Calculated properties

We ran GGA-PBEsol on the (010) surface of Ni2GeSi [Pmc21] (5.6 Å film) and found that its E<sub>vac</sub> − E<sub>F</sub> is 4.45 eV. When the chalcopyrite MgSiP<sub>2</sub> (110) surface [I-42d] (4.1-Å-thick slab) is calculated with LDA, the electron affinity is 4.73 eV. We ran GGA-PBE on Hg at the Al position (HgAl) (site 1 of 3) in ordered In<sub>0.5</sub>Al<sub>0.5</sub>N [P3m1] (1/9 substitution) and found that its a is 3.376 angstrom, its length of lattice vector c is 16.55 angstrom, its average bond length at the dopant site (4 nearest neighbors) is 2.347 angstrom and its change in average atomic volume is 2.591 %. We ran r²SCAN on KRbNiO<sub>2</sub> [Cmcm] (remark: doubtful) and found that its orientationally averaged effective hole mass (harmonic average) is 1.941 m_e. We ran SevenNet-l3i5+D3(BJ) (machine-learned potential) on a two-dimensional crystal of Bi<sub>2</sub>SeS<sub>2</sub> [Pm] (1L) and found that its cleavage energy E<sub>cl</sub> is 0.34 J m⁻². We ran HSEsol on the In<sub>2</sub>GaAs<sub>2</sub>Sb (100) surface [Imm2] (8.6-Å-thick slab) and found that its E<sub>vac</sub> − E<sub>VBM</sub> is 5.31 eV. When a neutral Si vacancy (site 1 of 5) in Co3Ni2Si10 [C2/m] (45-atom cell) is calculated with GGA-PBEsol, the density of states within about 0.4 eV of the Fermi energy is 0.262 states/eV per atom. We ran RPBE on FeNiB<sub>2</sub> [Pmn2<sub>1</sub>] (remark: doubtful: it includes the strain energy of another functional's geometry) and found that its formation energy per atom is -0.29 eV/atom.